Calculated properties

DD-r²SCANH gives Se5Sn3Te in R3 a theoretical minimum direct energy gap of 1.207 eV.
PBE0 predicts that In6O12W in R-3 (uniaxially strained by -3.6% along [0001]) has a theoretical minimum direct energy gap of 4.578 eV.
HSE06 gives lutetium pyrogermanate in C2/m a theoretical minimum direct energy gap of 5.745 eV.
HSE06 predicts that cesium nitrite in Amm2 has a theoretical minimum direct energy gap of 4.605 eV.
PBEsol predicts that copper(I) phosphate in P-3m1 has a theoretical minimum direct energy gap of 0.761 eV.
HSE06 predicts that Br4GeK2 in C2/m (+1% isotropic strain within the (001) plane) has a theoretical minimum direct energy gap of 3.347 eV.
HLE16 gives CaCl2Hg in R-3m (under +2.25% shear between [0001] and [11-20]) a theoretical minimum direct energy gap of 3.291 eV.
HSE06+D3(BJ) gives ordered Ge0.5Si0.5C in P-6m2 (uniaxially strained by +1% along [1-100]) a theoretical minimum direct energy gap of 2.405 eV.
r²SCANh gives AlSiTe in R-3m (under +4.5% shear between [1-100] and [0001]) a theoretical minimum direct energy gap of 2.028 eV.
HSE06 gives Al2GeTe in I-42d (+2.25% shear strain between [100] and [001]) a theoretical minimum direct energy gap of 1.591 eV.
HISS+SOC gives Cs4P2Zn in R-3m (+0.8% isotropic strain within the (0001) plane) a theoretical minimum direct energy gap of 1.937 eV.
HSE03 predicts that ordered HfSn0.5Ge0.5O4 in Cmm2 has a theoretical minimum direct energy gap of 4.045 eV.